Simulation summary

## reaction Ti(CH3CH(CH3)OH)N* → TiN* + CH3CH(CH3)OH* on N/Ti-terminated TiN(100)
rev-vdW-DF2 results
breaking Ti-O bond distance at the TS: 3.34 Å
abs(ν_imag) at the TS, rigid slab: 30 cm-1
net Bader charge of the adsorbate at the transition state: -0.32 e
ΔE_ZPE‡ for the forward reaction: -0.02 eV

## the reaction Ti(CH3CH(CH3)O)* + H* → Ti* + CH3CH(CH3)OH* on Si-terminated C54-TiSi2(111)
rev-vdW-DF2 results
remark: the saddle is only one stage's, and another may be higher; DFT didn't follow the whole path
breaking Ti-O bond distance at the TS: 3.35 Å
TS O···H distance (bond formation): 0.98 Å
abs(ν_imag) at the TS, rigid slab: 18 cm-1
net Bader charge of the adsorbate at the transition state: 0.95 e
ΔE_ZPE‡ for the forward reaction: 0.10 eV

## reaction Ti(CH3CH(CH3)O)(CH3C(CH3)O)* → Ti(CH3CH(CH3)O)* + CH3C(CH3)O* on Al-terminated γ-TiAl(110)
rev-vdW-DF2 results
breaking Ti-O bond distance at the TS: 2.84 Å
abs(ν_imag) at the TS, rigid slab: 92 cm-1
net Bader charge of the adsorbate at the transition state: -1.57 e
ΔE_ZPE‡ for the forward reaction: -0.06 eV